Within transition-state theory on r2SCAN+rVV10, the reaction [C2H3O2]* + Ru(EtCp)(dmpd) → dmpd* + [C2H3O2]Ru(EtCp) (Ru(EtCp)(dmpd) = (2,4-dimethylpentadienyl)(ethylcyclopentadienyl)ruthenium) at a full inhibitor layer of acetic acid (bound by AcOH + OH* → C2H3O2* + H2O; 0.7 per nm²) on methylated amorphous SiO2 (a model of SiOCH), with 2.8 Si-CH3 and 1.4 OH per nm² (1.45 nm² cell, gas at 10 Pa) (remark: not checked against measurements; a higher saddle may lie on the way; from a constrained structure, not a true saddle; one patch of a glass that a learned potential made; the slab may have a lower form; with estimated vibrations) is found to have a common logarithm of the net per-site reaction rate in s⁻¹ at 150 °C, competition from other reactions ignored of -42.6, a common logarithm of the net per-site reaction rate in s⁻¹ at 250 °C, competition from other reactions ignored of -34.8 and a common logarithm of the net per-site reaction rate in s⁻¹ at 350 °C, competition from other reactions ignored of -29.5.